Calculations on tetragonal Li4HfS4 (I-42m) with GGA-PBEsol yield a mean atomic volume of 22 Å³/atom.
With DFT-LDA, we obtain for In3GaSe3S (R3m) (at 2 GPa) a mean atomic volume of 25 Å³/atom.